- Ni₂HgGe (Fm3̄m): r2SCAN DOS within ~0.2 eV of EF 0.546 states/eV per atom, avg. Fermi velocity vF 5.498 10⁵ m/s
- MgSnN₂ (R3̄m): PBE DOS within ~0.2 eV of EF 0.217 states/eV per atom, avg. Fermi velocity vF 2.485 10⁵ m/s
- WMo (Ama2), under uniaxial strain of -1.2% in the [010] direction: TPSS (remark: doubtful) DOS within ~0.2 eV of EF 0.428 states/eV per atom
- IrAl₃ (Pm3̄m): PBE DOS within ~0.2 eV of EF 0.268 states/eV per atom, avg. Fermi velocity vF 9.380 10⁵ m/s
- Fe3Mn (Pm-3m): LAK (remark: doubtful) DOS within ~0.2 eV of EF 1.569 states/eV per atom, avg. Fermi velocity vF 2.809 10⁵ m/s
- TaReS₄ (P6̄m2): LDA (VWN) DOS within ~0.2 eV of EF 0.719 states/eV per atom
- GaBP₂ (P3̄m1): r²SCAN+rVV10 DOS within ~0.2 eV of EF 0.280 states/eV per atom
- AlB2-type NbB2 (P6/mmm), at 10 GPa: PBEsol DOS within ~0.2 eV of EF 0.327 states/eV per atom, avg. Fermi velocity vF 8.453 10⁵ m/s